According to r²SCAN+rVV10 with HSE06 band edges, Pb₂ZrTiO₆(100) [perovskite (110)]/CsPbF₃(110) has a conduction band step from CsPbF₃ to Pb₂ZrTiO₆ of 0.14 eV.
According to r²SCAN+rVV10 with HSE06 band edges, Ge₄As₂Te₇(0001)/SrF₂(111) (remark: this method missed its lab check) has a conduction band step from SrF₂ to Ge₄As₂Te₇ of -4.09 eV.
According to r²SCAN+rVV10 with HSE06 band edges, Fm-3m PbTe(111) on P63/mmc MoSe2(0001) (remark: this method missed its lab check) has a conduction band step from MoSe₂ to PbTe of -0.35 eV.
According to r²SCAN+rVV10 with HSE06 band edges, Ge₂Sb₂Te₅(0001)/TlI(001) has a conduction band step from TlI to Ge₂Sb₂Te₅ of -1.06 eV.
According to r²SCAN+rVV10 with HSE06 band edges, Ibam SiS2(010) on Fm-3m PbSe(100) (remark: this method missed its lab check) has a conduction band step from PbSe to SiS₂ of 1.25 eV.
At the r²SCAN+rVV10 with HSE06 band edges level, Bi₄Si₃O₁₂(110)/CaHI(001) (remark: this method missed its lab check) shows a conduction band step from CaHI to Bi₄Si₃O₁₂ of -0.63 eV.
At the r²SCAN+rVV10 with HSE06 band edges level, PbTe(100)/Ba₂ZrO₄(001) (remark: this method missed its lab check) shows a conduction band step from Ba₂ZrO₄ to PbTe of -2.41 eV.
At the r²SCAN+rVV10 with HSE06 band edges level, P-1 HfZrO4(001) [baddeleyite (001)] on R-3m Bi2GeTe4(0001) (remark: this method missed its lab check) shows a conduction band step from Bi₂GeTe₄ to HfZrO₄ of 2.28 eV.
At the r²SCAN+rVV10 with HSE06 band edges level, cubic CsPbBr₃(100)/Cs₂HgO₂(001) (remark: this method missed its lab check) shows a conduction band step from Cs₂HgO₂ to CsPbBr₃ of -0.95 eV.
According to r²SCAN+rVV10 with HSE06 band edges, PbS(110)/AlInN₂(100) [wurtzite (11-20)] (remark: this method missed its lab check) has a conduction band step from AlInN₂ to PbS of -0.75 eV.
At the r²SCAN+rVV10 level, InGaP₂(001) [zincblende (100)]/MgGeP₂(001) (remark: not checked against measurements) shows a conduction band step from MgGeP₂ to InGaP₂ of -0.02 eV.
According to r²SCAN+rVV10 with HSE06 band edges, cubic GaN(110)/Bi₄Ge₃O₁₂(110) (remark: this method missed its lab check) has a conduction band step from Bi₄Ge₃O₁₂ to GaN of 0.00 eV.